Relaxed structures from a DFT study of interstitial Re inside the layer in free-standing monolayer 2H-WSe2

They can include metastable forms and reference structures, such as a clean host or a free molecule. Learned potentials proposed many of the starting structures, and made any amorphous part.

A slab (ReSe72W36, charge +2, net moment 1 μB), relaxed in r2SCAN+rVV10:
109
Lattice="19.7951 0 0 -9.8975 17.143 0 0 0 19" pbc="T T F"
Se 0.007 2.157 7.7
Se -6.383 13.218 7.698
Se 6.385 13.21 7.678
Se 3.305 1.927 7.837
Se 6.606 1.908 7.836
Se 9.897 1.909 7.829
Se 13.188 1.91 7.837
Se 16.489 1.938 7.84
Se -1.673 4.835 7.828
Se 1.673 4.833 7.83
Se 4.959 4.768 7.828
Se 8.252 4.756 7.829
Se 11.542 4.757 7.83
Se 14.834 4.772 7.828
Se -3.292 7.625 7.822
Se 0 7.639 7.826
Se 3.291 7.623 7.821
Se 6.596 7.6 7.829
Se 9.898 7.603 7.836
Se 13.199 7.602 7.828
Se -4.902 10.422 7.829
Se 4.903 10.419 7.83
Se 8.227 10.445 7.833
Se 11.57 10.449 7.838
Se -1.635 10.469 7.826
Se 1.638 10.47 7.827
Se -3.23 13.32 7.831
Se 0 13.325 7.821
Se 3.23 13.322 7.832
Se -4.927 16.186 7.836
Se -1.638 16.196 7.829
Se 1.636 16.196 7.829
Se 4.92 16.187 7.834
Se 9.954 13.295 7.872
Se -8.252 16.201 7.862
Se 8.259 16.27 7.868
W 3.345 0.025 9.5
W 9.896 0.01 9.5
W 16.432 0.032 9.501
W -0.019 0.531 9.501
W -1.643 2.943 9.5
W 1.65 2.936 9.5
W 4.953 2.871 9.499
W 8.254 2.859 9.5
W 11.539 2.859 9.5
W 14.838 2.878 9.501
W 3.32 5.744 9.499
W 6.606 5.705 9.5
W 9.897 5.703 9.5
W 13.189 5.708 9.5
W 16.474 5.745 9.5
W -0.001 5.753 9.5
W 4.933 8.536 9.5
W 14.86 8.539 9.5
W -1.647 8.575 9.5
W 1.648 8.574 9.5
W 8.237 8.552 9.5
W 11.56 8.551 9.5
W 9.891 11.349 9.501
W -6.528 11.392 9.5
W -3.271 11.41 9.5
W 0 11.427 9.5
W 3.274 11.412 9.5
W 6.537 11.38 9.5
W -7.8 13.999 9.501
W 7.753 13.979 9.5
W -4.885 14.25 9.5
W -1.614 14.289 9.5
W 1.612 14.289 9.5
W 4.885 14.256 9.5
Re 9.861 15.213 9.501
W -3.285 17.139 9.5
W 3.283 17.14 9.501
Se 9.955 13.295 11.13
Se -8.251 16.202 11.139
Se 8.26 16.272 11.134
Se 3.305 1.927 11.162
Se 6.606 1.908 11.163
Se 9.897 1.909 11.172
Se 13.188 1.91 11.164
Se 16.489 1.939 11.161
Se -1.673 4.835 11.172
Se 1.673 4.833 11.169
Se 4.959 4.767 11.171
Se 8.252 4.756 11.171
Se 11.542 4.757 11.171
Se 14.835 4.772 11.173
Se -3.292 7.625 11.178
Se 0 7.638 11.174
Se 3.291 7.623 11.178
Se 6.595 7.6 11.171
Se 9.898 7.603 11.164
Se 13.2 7.602 11.172
Se -4.901 10.422 11.171
Se 4.903 10.419 11.171
Se 8.226 10.445 11.168
Se 11.57 10.449 11.162
Se -1.635 10.469 11.173
Se 1.637 10.47 11.172
Se -3.229 13.32 11.169
Se -0.001 13.325 11.179
Se 3.23 13.322 11.168
Se -4.926 16.186 11.163
Se -1.638 16.196 11.171
Se 1.635 16.196 11.171
Se 4.92 16.187 11.168
Se 0.008 2.158 11.3
Se -6.382 13.217 11.303
Se 6.385 13.209 11.322

A slab (ReSe72W36, charge +2, net moment 1 μB), relaxed in r2SCAN+rVV10:
109
Lattice="19.7951 0 0 -9.8975 17.143 0 0 0 19" pbc="T T F"
Se -1.653 4.997 7.737
Se 1.665 5.024 7.732
Se -4.766 16.09 7.727
Se 4.767 16.09 7.727
Se 6.587 1.903 7.838
Se 9.901 1.913 7.829
Se 13.215 1.9 7.838
Se 0.023 2.157 7.793
Se 4.944 4.758 7.839
Se 8.251 4.759 7.837
Se 11.555 4.757 7.836
Se 14.861 4.753 7.839
Se 6.61 7.614 7.828
Se 9.901 7.609 7.831
Se 13.191 7.611 7.828
Se -3.328 7.684 7.831
Se -0.002 7.748 7.822
Se 3.333 7.694 7.831
Se -4.954 10.479 7.826
Se -1.648 10.505 7.82
Se 1.646 10.506 7.82
Se 4.952 10.481 7.825
Se 8.249 10.459 7.832
Se 11.548 10.461 7.833
Se -6.543 13.301 7.816
Se -3.254 13.293 7.823
Se -0.002 13.333 7.821
Se 3.25 13.294 7.822
Se 6.536 13.292 7.821
Se 9.892 13.32 7.846
Se 8.126 16.098 7.826
Se -1.612 16.184 7.83
Se 1.612 16.183 7.829
Se 16.603 1.839 7.917
Se 3.197 1.854 7.911
Se -8.151 16.123 7.872
W 9.898 0.008 9.5
Re 1.363 0.823 9.501
W 18.492 0.758 9.501
W 11.555 2.85 9.5
W 14.866 2.846 9.5
W 4.941 2.852 9.5
W 8.247 2.851 9.5
W -1.604 3.294 9.5
W 1.615 3.34 9.5
W 6.595 5.714 9.5
W 9.903 5.71 9.5
W 13.209 5.711 9.5
W -3.301 5.784 9.5
W 3.311 5.793 9.5
W 0.005 5.869 9.5
W -1.664 8.634 9.5
W 1.661 8.634 9.5
W 4.98 8.598 9.5
W 8.252 8.558 9.5
W 11.549 8.558 9.5
W 14.82 8.594 9.5
W -6.591 11.419 9.5
W -3.291 11.414 9.5
W -0.002 11.444 9.5
W 3.289 11.416 9.5
W 6.59 11.412 9.5
W 9.897 11.407 9.5
W -8.186 14.183 9.5
W 8.174 14.191 9.5
W -4.871 14.255 9.5
W -1.632 14.273 9.5
W 1.628 14.273 9.5
W 4.866 14.251 9.5
W -6.263 16.863 9.5
W 6.275 16.856 9.5
W -3.263 17.119 9.5
W 3.26 17.115 9.5
Se 16.603 1.839 11.084
Se 3.197 1.854 11.09
Se -8.15 16.122 11.128
Se 6.587 1.903 11.163
Se 9.901 1.913 11.171
Se 13.215 1.9 11.161
Se 0.022 2.157 11.208
Se 4.944 4.758 11.161
Se 8.251 4.759 11.163
Se 11.555 4.757 11.163
Se 14.861 4.753 11.161
Se 6.61 7.614 11.172
Se 9.901 7.609 11.169
Se 13.191 7.611 11.172
Se -3.328 7.684 11.169
Se -0.002 7.749 11.179
Se 3.333 7.694 11.169
Se -4.954 10.479 11.174
Se -1.648 10.506 11.18
Se 1.646 10.506 11.18
Se 4.952 10.481 11.175
Se 8.249 10.459 11.168
Se 11.548 10.461 11.167
Se -6.543 13.301 11.184
Se -3.254 13.293 11.176
Se -0.002 13.333 11.179
Se 3.25 13.294 11.178
Se 6.536 13.292 11.179
Se 9.892 13.32 11.154
Se 8.125 16.098 11.174
Se -1.612 16.184 11.17
Se 1.612 16.183 11.171
Se -1.653 4.997 11.264
Se 1.665 5.025 11.269
Se -4.766 16.09 11.273
Se 4.767 16.09 11.273

A slab (ReSe72W36, charge +2, net moment 1 μB), relaxed in r2SCAN+rVV10:
109
Lattice="19.7951 0 0 -9.8975 17.143 0 0 0 19" pbc="T T F"
Se 1.66 5.004 7.707
Se 8.025 16.041 7.681
Se -4.746 16.072 7.707
Se 6.618 1.891 7.841
Se 9.91 1.902 7.833
Se 13.188 1.9 7.83
Se 16.489 1.891 7.848
Se 0 2.008 7.842
Se -1.657 4.809 7.84
Se 4.955 4.775 7.84
Se 8.255 4.754 7.84
Se 11.548 4.755 7.833
Se 14.84 4.755 7.841
Se -3.312 7.626 7.832
Se 6.609 7.613 7.832
Se 9.902 7.601 7.833
Se 13.192 7.604 7.832
Se -0.021 7.688 7.831
Se 3.321 7.68 7.833
Se 8.245 10.445 7.829
Se -4.947 10.452 7.832
Se -1.644 10.477 7.826
Se 1.648 10.488 7.829
Se 4.938 10.467 7.825
Se 11.546 10.45 7.839
Se -6.572 13.293 7.84
Se -3.255 13.276 7.833
Se 0.011 13.32 7.83
Se 3.281 13.316 7.828
Se 6.543 13.256 7.829
Se 9.879 13.295 7.843
Se -8.195 16.129 7.843
Se -1.586 16.171 7.834
Se 1.646 16.174 7.825
Se 4.877 16.166 7.838
Se 3.297 1.9 7.882
W 1.551 0.895 9.507
W 8.262 2.844 9.504
W 14.835 2.839 9.503
W 4.994 2.877 9.505
W 11.551 2.855 9.503
W 18.1 2.913 9.505
W 1.625 3.367 9.506
W -3.307 5.731 9.504
W 6.603 5.718 9.504
W 9.904 5.704 9.504
W 13.191 5.706 9.504
W 0.007 5.8 9.504
W 3.302 5.787 9.504
W 11.547 8.549 9.503
W -1.67 8.597 9.504
W 1.649 8.604 9.503
W 4.969 8.589 9.503
W 8.255 8.552 9.503
W 14.836 8.558 9.504
W -3.287 11.392 9.504
W 0.001 11.426 9.503
W 3.295 11.423 9.503
W 6.583 11.378 9.502
W 9.883 11.395 9.503
W 13.206 11.399 9.503
W -4.883 14.242 9.504
W 8.167 14.227 9.501
W 11.557 14.205 9.503
W -1.623 14.263 9.504
W 1.648 14.275 9.503
W 4.917 14.252 9.502
Re 9.375 16.767 9.499
W -6.175 16.864 9.505
W -3.24 17.098 9.505
W 0.032 17.138 9.504
W 3.261 17.14 9.503
W 6.553 17.075 9.501
Se 3.298 1.901 11.13
Se 6.619 1.892 11.168
Se 9.91 1.902 11.174
Se 13.189 1.9 11.176
Se 16.489 1.889 11.159
Se 0.003 2.015 11.169
Se -1.657 4.809 11.169
Se 4.955 4.776 11.168
Se 8.255 4.755 11.168
Se 11.548 4.755 11.174
Se 14.84 4.754 11.166
Se -3.312 7.626 11.176
Se 6.609 7.614 11.175
Se 9.901 7.602 11.174
Se 13.192 7.604 11.175
Se -0.021 7.689 11.176
Se 3.322 7.681 11.174
Se 8.244 10.445 11.176
Se -4.947 10.452 11.175
Se -1.644 10.477 11.181
Se 1.648 10.489 11.178
Se 4.938 10.467 11.181
Se 11.545 10.451 11.167
Se -6.573 13.293 11.167
Se -3.255 13.276 11.175
Se 0.012 13.32 11.177
Se 3.282 13.316 11.177
Se 6.543 13.257 11.175
Se 9.878 13.295 11.162
Se -8.197 16.127 11.166
Se -1.585 16.171 11.174
Se 1.647 16.174 11.181
Se 4.879 16.166 11.166
Se 1.661 5.006 11.301
Se 8.028 16.042 11.319
Se -4.746 16.071 11.303

A slab (ReSe72W36, net moment 1 μB), relaxed in r2SCAN+rVV10:
109
Lattice="19.7951 0 0 -9.8975 17.143 0 0 0 19" pbc="T T F"
Se 16.292 2.524 7.45
Se 8.682 15.704 7.45
Se -0.111 1.841 7.684
Se 3.298 1.878 7.798
Se 1.627 4.774 7.798
Se -1.667 4.978 7.754
Se -8.069 16.067 7.754
Se 6.611 1.9 7.879
Se 9.896 1.92 7.922
Se 13.16 1.918 7.945
Se 4.95 4.762 7.864
Se 8.247 4.769 7.926
Se 14.744 4.919 7.925
Se 3.302 7.631 7.879
Se 6.605 7.614 7.926
Se -3.328 7.705 7.909
Se 0.003 7.689 7.87
Se -4.938 10.482 7.948
Se -1.637 10.512 7.914
Se 1.665 10.507 7.9
Se 4.962 10.466 7.922
Se 9.983 13.166 7.924
Se -6.538 13.266 7.908
Se -3.261 13.326 7.914
Se 6.592 13.295 7.944
Se 0.04 13.356 7.918
Se -4.886 16.157 7.87
Se -1.615 16.189 7.9
Se 11.522 4.784 7.961
Se 9.896 7.617 7.972
Se 13.171 7.659 7.971
Se 8.255 10.442 7.96
Se 11.569 10.433 7.97
Se 3.357 13.369 7.957
Se 1.709 16.222 7.958
Se 5.119 16.289 7.987
Re 17.413 0.529 8.103
W 18.005 3.048 9.31
W 9.993 16.926 9.31
W 1.584 2.819 9.403
W 6.614 -0.002 9.548
W 4.916 2.839 9.505
W 14.801 2.957 9.533
W -0.012 5.742 9.484
W 3.268 5.694 9.505
W -3.299 5.786 9.538
W 1.657 8.586 9.548
W -8.186 14.25 9.537
W 8.312 14.196 9.532
W -6.58 17.118 9.484
W 9.895 0.017 9.582
W 8.228 2.857 9.577
W 11.521 2.871 9.613
W 6.574 5.7 9.572
W 9.873 5.713 9.625
W 13.152 5.769 9.637
W -4.95 8.599 9.623
W -1.644 8.604 9.567
W 4.939 8.554 9.577
W 8.235 8.55 9.625
W -6.575 11.413 9.623
W -3.277 11.441 9.598
W 0.021 11.447 9.579
W 3.312 11.417 9.581
W 6.598 11.398 9.612
W 9.923 11.362 9.636
W -4.918 14.274 9.567
W -1.623 14.294 9.579
W 1.675 14.3 9.6
W 5 14.32 9.65
W 13.252 0.027 9.65
W 11.541 8.567 9.654
W 6.432 17.048 9.999
Se -0.145 1.821 10.915
Se 3.204 1.9 11.115
Se 1.599 4.682 11.116
Se 6.545 1.904 11.207
Se 16.494 2.057 11.209
Se 4.888 4.727 11.188
Se -1.64 4.77 11.153
Se 14.853 4.819 11.236
Se 0.013 7.606 11.196
Se 3.272 7.573 11.207
Se 1.658 10.467 11.238
Se -6.567 13.345 11.25
Se 9.95 13.31 11.235
Se 8.379 16.112 11.207
Se -8.236 16.194 11.152
Se -4.954 16.207 11.196
Se -1.653 16.202 11.238
Se 9.865 1.906 11.26
Se 13.206 1.96 11.261
Se 8.2 4.745 11.259
Se 11.518 4.764 11.296
Se -3.273 7.64 11.251
Se 6.56 7.585 11.259
Se 9.872 7.604 11.305
Se 13.204 7.645 11.317
Se 4.934 10.447 11.259
Se 8.236 10.45 11.295
Se -4.915 10.496 11.288
Se -1.62 10.488 11.251
Se 11.573 10.469 11.317
Se 0.021 13.345 11.254
Se 3.314 13.306 11.253
Se 6.652 13.313 11.261
Se -3.274 13.353 11.251
Se 1.634 16.216 11.253
Se 4.736 16.067 11.55

A slab (ReSe72W36, net moment 1 μB), relaxed in r2SCAN+rVV10:
109
Lattice="19.7951 0 0 -9.8975 17.143 0 0 0 19" pbc="T T F"
Se -1.662 4.988 7.748
Se -4.782 16.102 7.743
Se 4.763 16.081 7.732
Se 6.602 1.901 7.836
Se 9.904 1.905 7.83
Se 13.211 1.893 7.84
Se 0.003 2.206 7.778
Se 4.955 4.764 7.834
Se 8.254 4.757 7.839
Se 11.555 4.754 7.839
Se 14.858 4.753 7.838
Se 1.676 4.969 7.761
Se 6.61 7.615 7.832
Se 9.902 7.609 7.831
Se 13.193 7.612 7.832
Se -3.326 7.683 7.831
Se 0.004 7.721 7.825
Se 3.329 7.678 7.832
Se -4.952 10.482 7.823
Se -1.648 10.495 7.823
Se 1.643 10.492 7.823
Se 4.948 10.475 7.823
Se 8.246 10.459 7.836
Se 11.551 10.461 7.836
Se -6.564 13.311 7.838
Se -3.261 13.293 7.823
Se -0.005 13.324 7.822
Se 3.249 13.282 7.823
Se 6.552 13.297 7.839
Se 9.894 13.297 7.826
Se -8.148 16.123 7.828
Se 8.129 16.094 7.817
Se -1.616 16.177 7.832
Se 1.609 16.172 7.832
Se 16.574 1.833 7.919
Se 3.266 1.855 7.918
W 9.897 0 9.5
Re 1.203 0.698 9.502
W 18.515 0.718 9.5
W 8.257 2.848 9.5
W 11.554 2.844 9.5
W 14.858 2.845 9.5
W 4.966 2.863 9.499
W 1.648 3.222 9.5
W -1.637 3.263 9.5
W 6.601 5.714 9.5
W 9.905 5.71 9.5
W 13.209 5.709 9.5
W -3.31 5.789 9.5
W 0.005 5.845 9.5
W 3.324 5.783 9.5
W -1.658 8.62 9.5
W 1.662 8.619 9.5
W 4.972 8.593 9.5
W 8.255 8.556 9.5
W 11.547 8.557 9.5
W 14.826 8.598 9.499
W -6.582 11.415 9.499
W -3.293 11.413 9.499
W -0.003 11.435 9.5
W 3.287 11.405 9.5
W 6.578 11.405 9.5
W 9.898 11.41 9.499
W 4.854 14.247 9.5
W 8.237 14.186 9.5
W 11.545 14.204 9.499
W -4.868 14.262 9.499
W -1.634 14.265 9.5
W 1.625 14.26 9.5
W 6.281 16.848 9.5
W -6.314 16.885 9.498
W -3.258 17.118 9.499
W 3.254 17.105 9.5
Se 16.574 1.833 11.081
Se 3.265 1.854 11.081
Se 6.602 1.9 11.164
Se 9.904 1.905 11.17
Se 13.211 1.893 11.16
Se 0.001 2.207 11.223
Se 4.954 4.764 11.166
Se 8.254 4.757 11.162
Se 11.556 4.754 11.161
Se 14.859 4.753 11.162
Se 1.675 4.969 11.238
Se 6.61 7.615 11.168
Se 9.902 7.609 11.168
Se 13.193 7.613 11.167
Se -3.326 7.683 11.168
Se 0.003 7.721 11.174
Se 3.329 7.678 11.168
Se -4.952 10.482 11.175
Se -1.648 10.495 11.176
Se 1.643 10.492 11.177
Se 4.949 10.475 11.177
Se 8.246 10.459 11.163
Se 11.551 10.461 11.163
Se -6.564 13.311 11.16
Se -3.262 13.294 11.175
Se -0.005 13.324 11.177
Se 3.249 13.282 11.177
Se 6.552 13.297 11.161
Se 9.894 13.297 11.173
Se -8.146 16.121 11.173
Se 8.129 16.094 11.183
Se -1.617 16.177 11.167
Se 1.609 16.172 11.168
Se -1.662 4.988 11.251
Se -4.782 16.102 11.254
Se 4.763 16.081 11.268

A slab (ReSe72W36, net moment 3 μB), relaxed in r2SCAN+rVV10:
109
Lattice="19.7951 0 0 -9.8975 17.143 0 0 0 19" pbc="T T F"
Se 0.001 2.174 7.7
Se -6.364 13.198 7.7
Se 6.365 13.198 7.7
Se 3.299 1.933 7.838
Se 6.601 1.905 7.84
Se 9.898 1.909 7.832
Se 13.196 1.905 7.84
Se 16.498 1.933 7.838
Se -1.671 4.843 7.829
Se 1.673 4.843 7.829
Se 4.959 4.771 7.831
Se 8.253 4.759 7.832
Se 11.544 4.759 7.832
Se 14.838 4.771 7.83
Se -3.288 7.625 7.82
Se 0.001 7.641 7.825
Se 3.289 7.625 7.82
Se 6.596 7.606 7.83
Se 9.898 7.617 7.84
Se 13.201 7.606 7.83
Se -4.889 10.416 7.828
Se 4.89 10.416 7.828
Se -1.63 10.465 7.825
Se 1.631 10.465 7.824
Se 8.223 10.463 7.838
Se 11.573 10.463 7.838
Se -3.217 13.312 7.829
Se 0 13.321 7.82
Se 3.218 13.312 7.828
Se -4.924 16.175 7.838
Se -1.636 16.194 7.831
Se 1.638 16.194 7.831
Se 4.925 16.175 7.838
Se 9.898 13.315 7.879
Se -8.231 16.2 7.879
Se 8.233 16.199 7.879
W 3.354 0.031 9.5
W 9.898 0.007 9.5
W 16.442 0.031 9.5
W 0.001 0.557 9.5
W 4.949 2.875 9.5
W 8.253 2.859 9.5
W 11.544 2.859 9.5
W 14.848 2.875 9.5
W -1.641 2.96 9.5
W 1.642 2.96 9.5
W 6.605 5.71 9.5
W 9.898 5.709 9.5
W 13.191 5.71 9.5
W -3.319 5.751 9.5
W 0.001 5.762 9.5
W 3.32 5.751 9.5
W -4.926 8.535 9.5
W 4.927 8.535 9.499
W -1.644 8.574 9.5
W 1.645 8.574 9.5
W 8.232 8.562 9.499
W 11.564 8.562 9.499
W -6.504 11.383 9.5
W -3.257 11.404 9.5
W 0.001 11.422 9.5
W 3.258 11.404 9.499
W 6.505 11.383 9.499
W 9.898 11.366 9.499
W -7.765 14.007 9.5
W 7.766 14.007 9.5
W -4.862 14.227 9.5
W 4.863 14.227 9.5
W -1.607 14.284 9.5
W 1.608 14.284 9.5
Re 9.898 15.238 9.5
W -3.283 17.133 9.5
W 3.284 17.133 9.5
Se 9.898 13.315 11.121
Se -8.231 16.199 11.121
Se 8.233 16.199 11.121
Se 3.299 1.933 11.162
Se 6.601 1.905 11.159
Se 9.898 1.909 11.167
Se 13.196 1.905 11.159
Se 16.498 1.933 11.161
Se -1.672 4.843 11.171
Se 1.673 4.843 11.171
Se 4.959 4.771 11.169
Se 8.253 4.759 11.167
Se 11.544 4.759 11.167
Se 14.838 4.771 11.169
Se -3.288 7.625 11.179
Se 0.001 7.641 11.175
Se 3.289 7.625 11.179
Se 6.596 7.606 11.169
Se 9.898 7.617 11.159
Se 13.2 7.606 11.169
Se -4.889 10.416 11.171
Se 4.89 10.416 11.171
Se -1.63 10.465 11.175
Se 1.631 10.465 11.175
Se 8.223 10.463 11.161
Se 11.573 10.463 11.161
Se -3.217 13.312 11.171
Se 0.001 13.321 11.179
Se 3.218 13.312 11.171
Se -4.924 16.175 11.162
Se -1.636 16.194 11.169
Se 1.638 16.194 11.169
Se 4.925 16.175 11.161
Se 0.001 2.174 11.3
Se -6.364 13.198 11.3
Se 6.365 13.198 11.3

A slab (ReSe72W36, charge +1), relaxed in r2SCAN+rVV10:
109
Lattice="19.7951 0 0 -9.8975 17.143 0 0 0 19" pbc="T T F"
Se -1.654 5.003 7.739
Se 1.668 5.034 7.734
Se -4.78 16.089 7.73
Se 4.778 16.088 7.731
Se 6.583 1.9 7.839
Se 9.901 1.909 7.831
Se 13.22 1.897 7.84
Se 0.025 2.191 7.799
Se 4.943 4.76 7.839
Se 8.25 4.756 7.839
Se 11.557 4.753 7.839
Se 14.863 4.753 7.839
Se 6.609 7.613 7.831
Se 9.902 7.604 7.83
Se 13.193 7.61 7.831
Se -3.328 7.689 7.832
Se 3.335 7.701 7.832
Se -0.002 7.753 7.822
Se -4.955 10.483 7.823
Se -1.649 10.509 7.822
Se 1.646 10.509 7.822
Se 4.954 10.486 7.822
Se 8.245 10.451 7.836
Se 11.553 10.453 7.837
Se -6.57 13.311 7.833
Se -3.261 13.293 7.824
Se -0.002 13.334 7.822
Se 3.256 13.293 7.823
Se 6.563 13.303 7.837
Se 9.891 13.276 7.816
Se 8.165 16.106 7.834
Se -1.617 16.182 7.833
Se 1.615 16.18 7.832
Se 16.601 1.837 7.917
Se 3.196 1.855 7.91
Se -8.195 16.128 7.884
W 9.898 0.005 9.5
Re 1.353 0.832 9.5
W 18.507 0.763 9.5
W 8.245 2.847 9.5
W 11.557 2.846 9.5
W 14.871 2.846 9.5
W 4.937 2.854 9.5
W -1.615 3.296 9.5
W 1.628 3.346 9.5
W 6.594 5.712 9.5
W 9.903 5.707 9.5
W 13.212 5.708 9.5
W -3.302 5.791 9.5
W 3.315 5.802 9.5
W 0.005 5.877 9.5
W 8.255 8.55 9.5
W -1.664 8.636 9.5
W 1.661 8.638 9.5
W 4.979 8.605 9.5
W 11.547 8.55 9.5
W 14.823 8.6 9.5
W -6.584 11.416 9.5
W -3.295 11.415 9.5
W -0.002 11.447 9.5
W 3.292 11.416 9.5
W 6.584 11.41 9.5
W 9.897 11.4 9.5
W 8.253 14.182 9.5
W 11.529 14.173 9.5
W -4.873 14.257 9.5
W -1.636 14.269 9.5
W 1.63 14.269 9.5
W 4.867 14.253 9.5
W 6.296 16.85 9.5
W -6.287 16.858 9.5
W -3.271 17.117 9.5
W 3.266 17.111 9.5
Se 16.601 1.837 11.084
Se 3.197 1.855 11.09
Se -8.194 16.127 11.116
Se 6.583 1.9 11.161
Se 9.901 1.909 11.17
Se 13.22 1.897 11.16
Se 0.025 2.192 11.202
Se 4.943 4.76 11.161
Se 8.25 4.756 11.161
Se 11.557 4.754 11.162
Se 14.863 4.753 11.161
Se 6.609 7.613 11.17
Se 9.902 7.604 11.171
Se 13.193 7.61 11.169
Se -3.328 7.689 11.169
Se 3.335 7.701 11.169
Se -0.002 7.753 11.178
Se -4.955 10.483 11.177
Se -1.649 10.509 11.179
Se 1.646 10.509 11.178
Se 4.954 10.486 11.179
Se 8.245 10.451 11.164
Se 11.553 10.453 11.164
Se -6.57 13.311 11.167
Se -3.262 13.293 11.176
Se -0.002 13.334 11.179
Se 3.256 13.293 11.177
Se 6.563 13.303 11.163
Se 9.891 13.276 11.184
Se 8.164 16.106 11.167
Se -1.617 16.182 11.167
Se 1.615 16.18 11.169
Se -1.654 5.004 11.262
Se 1.668 5.035 11.267
Se -4.779 16.089 11.27
Se 4.778 16.088 11.269

A slab (ReSe72W36, charge +1), relaxed in r2SCAN+rVV10:
109
Lattice="19.7951 0 0 -9.8975 17.143 0 0 0 19" pbc="T T F"
Se 0.001 2.27 7.601
Se -7.929 16.008 7.599
Se 7.935 16.01 7.602
Se 3.314 1.913 7.899
Se 6.614 1.912 7.875
Se 9.899 1.909 7.882
Se 13.184 1.912 7.875
Se 16.482 1.915 7.897
Se -1.677 4.828 7.885
Se 1.679 4.827 7.886
Se 4.963 4.772 7.876
Se 8.254 4.765 7.881
Se 11.544 4.766 7.881
Se 14.835 4.772 7.875
Se -3.303 7.639 7.879
Se 0.002 7.645 7.876
Se 3.306 7.639 7.879
Se 6.603 7.618 7.882
Se 9.899 7.615 7.881
Se 13.195 7.618 7.882
Se -4.933 10.463 7.879
Se -1.644 10.479 7.883
Se 1.647 10.479 7.883
Se 4.937 10.464 7.879
Se 8.248 10.462 7.876
Se 11.55 10.462 7.875
Se -6.554 13.277 7.885
Se -3.275 13.321 7.875
Se 0.002 13.33 7.883
Se 3.279 13.322 7.876
Se 6.558 13.278 7.885
Se 9.899 13.318 7.898
Se -4.876 16.183 7.885
Se -1.629 16.187 7.879
Se 1.632 16.187 7.879
Se 4.88 16.184 7.885
W 0.004 0 8.36
W 6.636 0.008 9.546
W 9.899 0.003 9.55
W 13.162 0.008 9.546
W -1.641 2.905 9.532
W 1.641 2.904 9.533
W 4.968 2.868 9.542
W 8.253 2.863 9.548
W 11.544 2.863 9.548
W 14.83 2.869 9.542
W 3.324 5.743 9.547
W 6.606 5.717 9.548
W 9.899 5.715 9.549
W 13.192 5.717 9.548
W 16.473 5.743 9.546
W 0.002 5.753 9.544
W -4.949 8.571 9.55
W 8.251 8.566 9.548
W 11.547 8.567 9.548
W 6.588 11.395 9.547
W 9.899 11.409 9.542
W 13.211 11.394 9.546
W -8.201 14.271 9.532
W -4.913 14.267 9.544
W 4.918 14.268 9.544
W 8.205 14.271 9.533
W -6.561 17.112 9.532
W 6.564 17.115 9.532
W -1.648 8.581 9.55
W 1.651 8.581 9.551
W 4.952 8.571 9.55
W -3.29 11.425 9.55
W 0.002 11.429 9.552
W 3.294 11.425 9.551
W -1.641 14.283 9.55
W 1.644 14.283 9.55
Re 0.005 0 10.584
Se 3.305 1.908 11.173
Se 6.608 1.912 11.215
Se 9.899 1.91 11.216
Se 13.19 1.913 11.215
Se 16.491 1.909 11.174
Se -1.674 4.812 11.199
Se 1.676 4.811 11.199
Se 4.96 4.766 11.216
Se 8.253 4.765 11.216
Se 11.545 4.765 11.216
Se 14.838 4.767 11.215
Se -3.303 7.634 11.22
Se 0.001 7.638 11.221
Se 3.306 7.634 11.22
Se 6.604 7.618 11.216
Se 9.899 7.616 11.216
Se 13.194 7.618 11.216
Se -4.937 10.466 11.22
Se -1.645 10.479 11.22
Se 1.649 10.479 11.22
Se 4.941 10.466 11.22
Se 8.251 10.467 11.216
Se 11.547 10.467 11.216
Se -6.566 13.287 11.198
Se -3.281 13.325 11.222
Se 0.002 13.331 11.22
Se 3.285 13.325 11.221
Se 6.57 13.289 11.199
Se 9.899 13.329 11.173
Se -4.891 16.188 11.198
Se -1.633 16.189 11.22
Se 1.637 16.189 11.22
Se 4.896 16.189 11.198
Se 0 2.224 11.4
Se -7.968 16.03 11.401
Se 7.974 16.034 11.4
